Ba4PdP2 in I-42d | r2SCAN+rVV10 | average electron effective mass: 0.39 m_0
K3Ac3US8 in R-3m, rhombohedral | r2SCAN+rVV10 | average electron effective mass: 31.00 m_0
(C8H6O4)(C4H4N2) in P-1, triclinic | r2SCAN+rVV10 | average electron effective mass: 8.60 m_0
C10H12Co2N2O10 in P21/c, monoclinic | r2SCAN+rVV10 | average electron effective mass: 21.00 m_0
CaFeOS in P63mc, hexagonal | r2SCAN meta-GGA | average electron effective mass: 1.20 m_0
C7H9N3O2 in P-1, triclinic | r2SCAN+rVV10 | average electron effective mass: 3.00 m_0
PbGa2Cl2F6 in P-3m1, trigonal | r2SCAN+rVV10 | average electron effective mass: 0.84 m_0
RbHgScF6 in P312 | r2SCAN meta-GGA | average electron effective mass: 0.98 m_0
Cd2TiO4 in Fd-3m | r2SCAN meta-GGA | average electron effective mass: 0.67 m_0
Bi2ZrO5 in Pnma, orthorhombic | r2SCAN meta-GGA | average electron effective mass: 0.45 m_0
Na5CuO2(OH)2 in Pnma | r2SCAN meta-GGA | average electron effective mass: 0.86 m_0
SeO2 in P42/mbc, tetragonal | r2SCAN+rVV10 | average electron effective mass: 0.73 m_0